With DFT (r2SCAN), we obtain for a W interstitial defect in rhombohedral LiNbO$_3$ (R3c, rhombohedral) a Bader charge on W for defect charge state q = 0 of 1.68 e.